With revPBE, we obtain for RhIrO₄ (Cmmm, no. 65) a near-Fermi-level density of states (DOS, window half-width ≈ 0.4 eV) of 0.516 states/eV per atom.
Calculations on the neutral carbon self-interstitial (Cᵢ) in MoSiC₂ (P6₃mc, no. 186) (supercell size: 32 atoms) with GGA-PBE yield a near-Fermi-level density of states (DOS, window half-width ≈ 0.4 eV) of 0.469 states/eV per atom.